Computed values

Crystal	Theory	Result
(10-13) grain boundary in Ru (structure 2) with a vacancy at the tight site	PET-MAD (a learned potential)	E_seg per defect -0.918 eV; γ_GB 1.88 J m-2; GB expansion e_GB 0.442 Å
P substituting for Si in the film (site 8, 4 Ti and 5 Si neighbors) of the amorphous Ti0.50Si0.50/Si contact (wide sample 4)	r²SCAN	volume increase due to the dopant 8.76 Å3; remaining energy difference once the dopant is removed 0.00091 eV; absolute value of the volume change that persists after the dopant is removed 0.12 Å3